Calculated properties

Crystal; Symmetry; System; Functional; Remark; Result
monoclinic Pd12SnBiAs2; P2/m; -; GGA-PBEsol; -; "mean distance from Bi to its 14 nearest neighbours 2.945 Å; mean distance from Sn to its 14 nearest neighbours 2.915 Å"
tetragonal Zn2GeSiN4; I-4; -; DD-RSH-CAM; -; "calculated widest gap near the Fermi level 4.584 eV; calculated gap between filled and empty levels 4.584 eV"
triclinic ZrTaSi2C4; P1; -; optPBE-vdW; doubtful: it includes the strain energy of another functional's geometry; energy of mixing from TaSiC2 and ZrSiC2 in the Cm structure -9.021 meV/atom
BaMg2Si2; I4/mmm; (100) surface, 9.2 Å film; HSE06 hybrid DFT; -; density of states within about 0.2 eV of the Fermi level 0.203 states/eV per atom